| compound | symmetry | functional | result |
|---|---|---|---|
| TiV2Nb2Cr2 | C2/m | DFT-r2SCAN | average distance from Ti to its 2 nearest neighbors 2.670 Å; average distance from V to its 2 nearest neighbors 2.441 Å |
| TiNb2C | Pmn21 | DFT-r2SCAN | average distance from Ti to its 2 nearest neighbors 2.083 Å |